LAK on r2SCAN geometries run on low-density amorphous InGaZnO4 (4.75 g/cm³), O atom (bonded to 1 In, 1 Ga and 1 Zn; 2.91 Å from the defect) at interstitial H (charge -1; as a hydroxyl; nearest metals Ga at 2.5 Å, Zn at 2.7 Å, In at 2.8 Å, In at 3.1 Å and In at 3.1 Å) (remark: such values missed their lab check; a learned potential made the glass; metals trap two of the electrons, and in HSE06 such forms are almost never as stable as charge +1; includes a lasting rearrangement of the glass; the sign means little, as η is near 1) finished: oxygen-17 quadrupolar coupling C_Q = 4.70 MHz
r²SCAN run on amorphous In-Ga mixed oxide with a molar In-to-Ga ratio of 1:1, O atom (bonded to 1 In and 2 Ga; 3.74 Å from the defect) (the higher in coupling of 2 such) at interstitial H (charge +1; as a hydroxyl; nearest metals Ga at 2.3 Å, Ga at 2.3 Å, Ga at 2.5 Å, Ga at 2.9 Å and In at 3.2 Å) (remark: such values missed their lab check; a learned potential made the glass) finished: oxygen-17 quadrupolar coupling C_Q = 5.32 MHz, asymmetry parameter η of the electric field gradient tensor = 0.18